Calculated properties

When Sr4AuN in I41/a is calculated with r²SCAN, the reflectivity at 450 nm is 32 %, the reflectivity at 550 nm is 33 %, the reflectivity at 633 nm is 42 % and the reflectivity at 650 nm is 43 %.
We ran r²SCAN on TaRh2Pt3 in Fddd and found that its reflectivity at 450 nm is 57 %, its reflectivity at 550 nm is 61 %, its reflectivity at 633 nm is 64 % and its reflectivity at 650 nm is 65 %.